Within ωB97M-V//r²SCAN+rVV10, the reaction O-H* + TiCl4 → O-TiCl3* + HCl on methylated amorphous SiO2 with 2.8 Si-CH3/nm² and 1.4 OH/nm² (model of SiOCH) (1.45 nm² supercell) (remark: r2SCAN+rVV10 missed its lab check on barriers; one patch of a glass that a learned potential made; the slab may have a lower form) is found to have a ΔE‡ (from the adsorbed state) of 0.72 eV and a transition-state level, with the zero of energy at the separated reactants of 0.10 eV.